Q: What does r2SCAN+rVV10 give for a Ga DB backed by three N atoms near the interface of SiO2 with the polar faces of GaN (0.7 Å into the GaN from interface 1, the Ga face, (0001), of GaN against SiO2, total charge 0, reaction: among the atoms of Ga-H + H′2, a step that breaks Ga-O, Ga-H and H-H and forms Ga-H and H-H) (remark: one path at one site in one model; not checked against measurements)?
A: The EIS − [E(neutral passivated site) + E(H2, gas)] is -0.14 eV.